{"compound": "Hf3 Se2 Te6 W1", "space_group": "P3m1", "system": "lattice parameters set to WMo3Se2Te6 values", "method": "rev-vdW-DF2", "mean density of states in a window of roughly ±0.4 eV centred on EF [states/eV per atom]": 0.649}